* 2H-aluminum nitride, aluminum-site hafnium neighboring nitrogen-site oxygen, charge -1, Cs symmetry: PBEsol at r²SCAN's lattice mean distance from O to 2 Al neighbours (for the defect's O) 1.790 Å